DFT results

formula, space group, system, functional, remark, result
Ge, -, substitutional N, DD-RSH-CAM, a further charge may be stable; this method missed its lab check, maximum stable charge state 0.00 e; minimum stable charge q_min -1 e
C49 HfSi2, -, "single-crystalline, (110) top surface, in-plane current with I ⟂ [001], specularity parameter p = 0 at all surfaces", r²SCAN + a Boltzmann size-effect model, not checked against measurements; its bulk resistivity comes from a calculation that missed its lab check, resistivity at 295 K for a film thickness of 5 nm 73.3 μΩ-cm; resistivity at 295 K for a film thickness of 10 nm 55.1 μΩ-cm; resistivity at 295 K for a film thickness of 20 nm 44.9 μΩ-cm
the reaction WO2F2* → WOF2* + O* on Si-terminated tetragonal WSi2(112), -, -, rev-vdW-DF2, this method puts whole depositions too far uphill; the surface itself rearranges, ΔE of reaction with adsorbates at infinite separation 0.82 eV
HCl-mediated In–N bond scission in the InN model cluster In(OH)2(H2O)-NHIn(OH)2(H2O) in water, -, "reactants plus 3 explicit H2O, preformed etchant complex conc. 1 M, incoming group attaches to the metal first", PBE0-D3(BJ)/SMD//B3LYP-D4, "this method missed its lab check; no saddle was found, so a constrained structure stands in for it; includes the metal's uptake of water; the metal may hold too few waters; forms with a further bridge, which can be much lower, were left out", G(TS1) − G(separated reactants) for In–Cl formation at 25 °C -56.9 kJ/mol
"SiMe3Cl adsorbed on hydroxylated monoclinic ZrO2(-111), with 4.5 bridging OH per nm²", -, "coverage 0.75 per nm², reacted: split into SiC3H9 (on O) and Cl (on Zr), 1 Si-Cl bond opened", RPBE-D3//r²SCAN+rVV10, not checked against measurements; other products may be lower, reactive adsorption energy E_ads vs. gas-phase adsorbate (more negative = stronger binding) -1.71 eV
polar orthorhombic (Pca21) HfO2 with Al on 6.25% of the cation sites and compensating vacancies on 1.56% of the O sites, -, "(001) film, +2% biaxial strain, one Hf30Al2O63 SQS", DFT-PBEsol, not checked against measurements, a-axis lattice parameter 5.323 angstrom; cell parameter b 5.098 angstrom; unit-cell edge c 4.976 angstrom
"InGaZnO4 (amorphous, quench rate = 3 K/ps)", -, "O atom (bonded to 2 In and 2 Ga; 3.59 Å from the defect) at interstitial H (charge -1; as H on metal; nearest metals Ga at 1.7 Å, Zn at 1.9 Å, Ga at 2.4 Å, Ga at 2.6 Å and Ga at 3.2 Å)", DFT-r2SCAN, such values missed their lab check; a learned potential made the glass; usually not the lowest form at this charge, ¹⁷O quadrupole coupling constant (C_Q) -3.67 MHz; quadrupolar asymmetry 0.39
gas-phase reaction SeMeF → SeMe + F, -, -, ωB97M-V//PBE0-D3(BJ), -, DH_298 (bond dissociation enthalpy) 336.8 kJ/mol; Gibbs free energy of reaction at 298 K and 1 bar 301 kJ/mol; Gibbs free energy of reaction at 500 K and 1 bar 276 kJ/mol; Gibbs free energy of reaction at 700 K and 1 bar 251 kJ/mol
amorphous Al2O3 with 7.2 OH per nm², -, "reaction O-H* + Ru(PhEt)(Et-chd) → O-Ru(PhEt)(Et-chd·H)* (Ru(PhEt)(Et-chd) = (1-ethyl-1,4-cyclohexadiene)(ethylbenzene)ruthenium), 1.11 nm² cell, gas at 10 Pa", transition-state theory on HSE06-D3(BJ)//r²SCAN+rVV10, "r2SCAN+rVV10 missed its lab check on sticking probabilities; a lower path may exist; crowded by its periodic images; one patch of a glass that a learned potential made; the product can fall back, so it assumes a further step that takes 1 s; the slab has a lower form", "log10 of the net turnover frequency in s⁻¹ at 150 °C, neglecting competing reactions -15.4; log10 of the net turnover frequency in s⁻¹ at 250 °C, neglecting competing reactions -15.2; log10 of the net turnover frequency in s⁻¹ at 350 °C, neglecting competing reactions -15.4; log10 of the net turnover frequency in s⁻¹ at 450 °C, neglecting competing reactions -15.5"
gaseous Rh(EtCp)(CO)2, -, 10 Pa in a N2 background of 100 Pa, unimolecular rate theory on ωB97M(2)//PBE0-D3(BJ), the same calculation in ωB97M-V missed its lab check on main-group rates; a ground state's spin is unsure, "upper-limit log10 k_tot (k_tot in s⁻¹), single-step unimolecular dissociation, all channels, 100 °C -14.2; upper-limit log10 k_tot (k_tot in s⁻¹), single-step unimolecular dissociation, all channels, 200 °C -7.3; upper-limit log10 k_tot (k_tot in s⁻¹), single-step unimolecular dissociation, all channels, 300 °C -2.9; upper-limit log10 k_tot (k_tot in s⁻¹), single-step unimolecular dissociation, all channels, 400 °C 0.3; temperature for an upper-limit total one-step unimolecular decomposition rate of 0.01 s⁻¹ 325 °C"
"slab model of the orthorhombic Pca21 HfO2 (111) surface (free-standing, 5 cation layers)", -, "c-axis polarization, per 45 Å² cell: 2 extra OH⁻ on the positive side, 2 extra H⁺ on the negative side", one-shot HSE06 on r²SCAN+rVV10 orbitals and geometries, not checked against measurements; sensitive to the arrangement of H; the k-mesh can miss a band edge, ionization energy at the positive polar face 6.37 eV; IE of the P⁻ face 6.30 eV; electron affinity (positive polarization face) 0.94 eV; EA (negative polar face) 0.88 eV; calculated band gap (counting any surface states) 5.4 eV
gas-phase dissociative electron attachment e⁻ + GaCl2(NEtMe) → GaCl(NEtMe)⁻ + Cl, -, -, B2GP-PLYP-D3(BJ)//ωB97X-D3(BJ), not checked against measurements, thermodynamic energy threshold E_thr at 0 K 2.04 eV
WAs2, "C2/m, No. 12", "r²SCAN geometry, b < c < a setting", DFT-r2SCAN, -, average Fermi velocity 4.56 ×10⁵ m/s
adsorbate-free Mo(110) surface, -, "ordered monolayer of the phosphonic acid C10H6F17O3P (R-PO(OH)2 → RPO3* + H2, R = 1H,1H,2H,2H-perfluorodecyl)", rev-vdW-DF2, "not checked against measurements; a small difference, which magnifies errors", "incremental reaction energy per added molecule (2.38 → 2.86 nm⁻², negative if exothermic) -4.0 eV; incremental reaction energy per added molecule (2.86 → 3.58 nm⁻², negative if exothermic) -4.3 eV"
amorphous oxide of In and Zn in the atomic ratio 1:2, -, metal atom (of those within 4 Å) whose 1s level changes most at interstitial H (charge +1), LAK on r²SCAN geometries, "such values missed their lab check, which had only other elements; a learned potential made the glass", "unsigned ¹¹⁵In QCC (C_Q), avg. of 4 In sites 218 MHz; ¹¹⁵In quadrupole coupling e²qQ/h (C_Q), smallest magnitude among 4 sites occupied by In 156 MHz; maximum magnitude of the ¹¹⁵In quadrupolar coupling constant C_Q over 4 In sites 285 MHz; standard deviation (1σ) of the magnitude of the ¹¹⁵In quadrupolar coupling constant C_Q over 4 In sites 71 MHz"
gaseous WOS⁺, -, "doublet, cation of: oxosulfidotungsten", ωB97X-D3(BJ), -, "harm. freq. (mode 1/3, ascending) 314 cm^-1; harm. freq. (mode 2/3, ascending) 607 cm^-1; harm. freq. (mode 3/3, ascending) 1114 cm^-1"